* P for Si in plane 4 (site 1, with 4 Si as neighbours) at a contact of amorphous Co0.50Si0.50 on Si, sample 1: r2SCAN dopant-induced volume change ΔV -1.84 Å³, residual energy after dopant removal 0.00038 eV, abs(ΔV) remaining after removal of the dopant 0.13 Å³
* O/Co(0001) (ε = -4.5%): r2SCAN (VASP, free layers: 2, k points: 12, layers: 4) E_ads(O) at 1/4 ML -2.51 eV, differential O chemisorption energy (1/4 → 1/2 ML) -1.40 eV
* amorphous Ti0.50Si0.50 contact on Si (wide sample 10) with Se in place of the Si atom at site 8 in the film (adjacent to 5 Ti and 4 Si): r2SCAN dopant-induced volume change ΔV 2.43 Å³, residual energy after dopant removal 0.00018 eV, abs(ΔV) remaining after removal of the dopant 0.075 Å³
* a-Ti0.50Si0.50/Si (contact sample 14, dopant: As_Si, plane 4, site 1, NN: 4 Si): r2SCAN (VASP, unrelaxed, k points: 2) energy of segregation from the bulk -0.24 eV, ΔΦBn -0.532 eV
* the insertion of InBr into H3Si-PH2: CCSD(T) at the basis limit insertion barrier height 160.08 kJ/mol, net energy change from reactants to products 7.60 kJ/mol
* a Σ9(221) grain boundary in Cu with C in hole 1 and C in hole 3 and O for its roomy atom: r2SCAN segregation energy normalised per defect -0.77 eV, γGB -1.07 J/m², excess volume 1.35 angstrom
* a Σ13(134) grain boundary in Mo with O in hole 1 and O in hole 3: r2SCAN (CP2K, on a learned potential's structure, f shell: True) specific resistance 1.181 fΩ m²
* Sb replacing Si at site 1, coordinated by 4 Ti and 3 Ge, in the amorphous layer of an a-Ti0.62(Si,Ge)0.38/Si0.5Ge0.5 contact (sample 3): r2SCAN (VASP, unrelaxed, cutoff ev: 450, datasets: semicore, spin orbit: False) energy of segregation from the bulk -0.7 eV, ΔΦBn -0.086 eV
* Sb for Si in plane 2 (site 4, with 3 Ti and 2 Si as neighbours) at a contact of amorphous Ti0.50Si0.50 on Si, sample 11: r2SCAN (our DFT code, unrelaxed, k points: 2, spin orbit: False) energy of segregation from the bulk -1.88 eV, ΔΦBn -0.101 eV
* Σ3 twist (110) molybdenum grain boundary with an impurity N atom occupying interstice 2: r2SCAN segregation energy normalised per defect -1.37 eV, excess volume 0.272 angstrom
* Si⁰→Si²⁺→O migration step of As in the Si(001)/SiO2 interface structure (entry 8 of model A, with Si–Si = 2.39 Å and ∠(Si–O–Si) = 136°): HSE06 (CP2K, on relaxed structures, spin orbit: False) reaction energy of the hop 1.63 eV
* a Σ13(510) grain boundary in Mo with S in hole 1 and O in hole 2, in a 2-fold cell: r2SCAN (CP2K, on a learned potential's structure, mesh ang: 28, transmission mesh ang: 130) specific resistance 0.852 fΩ m²
* O adsorbed on monolayer Ni on Cu(111) under -1% strain: the mean of r2SCAN and BEEF-vdW E_ads(O) at 1/4 ML -2.58 eV, energy cost of switching the first and second atomic layers with O on the surface 0.34 eV atom⁻¹
* HF2Si-OSiF3 molecule: CCSD(T) at the basis limit silicon–oxygen bond dissociation energy (BDE) 6.590 eV, reaction energy ΔE with a single F atom -0.569 eV, reaction energy with a CF radical -1.014 eV
* O_ads on W(110) covered with one monolayer of Mo and then dosed with 3 L of O2 at 350 K: kinetic Monte Carlo on the mean of r2SCAN and BEEF-vdW oxygen surface coverage 0.30 ML
* amorphous Ti0.50(Si,Ge)0.50 contact on Si0.5Ge0.5 (sample 4) with the Ge atom at site 3 of layer 1 (coordinated to 4 Ti, 2 Ge and 1 Si) replaced by C: r2SCAN dopant-induced volume change ΔV -11.4 Å³, residual energy after dopant removal 0.0014 eV, abs(ΔV) remaining after removal of the dopant 0.74 Å³